Formula & Functional & Ideal work of separation (W_sep) [J/m²] & Shortest interatomic distance across the interface [Å] & Work function difference (MnPd minus Co2MnSn) [eV] \\
\hline
P4/mmm MnPd(110) on Fm-3m Co2MnSn(111) & r2SCAN+rVV10 & 3.44 & 2.30 & 0.0357 \\